We ran r2SCAN on tetragonal Dy9Sb5O5 (space group P4/n, No. 85) and found that its Fermi-level DOS projected onto Dy 5d orbitals (per eV per Dy atom) is 0.40, its Fermi-level DOS projected onto Sb 5s orbitals (per eV per Sb atom) is 0.005, its Fermi-level DOS projected onto Sb 5p orbitals (per eV per Sb atom) is 0.067 and its Fermi-level DOS projected onto O 2p orbitals (per eV per O atom) is 0.025.